First-principles data

Compound, Space group, System, Method, Remark, Defect formation energy [eV]
CoAuS2, P2/c, "neutral gold-on-sulfur antisite defect (Au_S), 32-atom supercell, elemental reference states", r2SCAN+rVV10+SOC, doubtful: it includes the strain energy of another functional's geometry, 2.38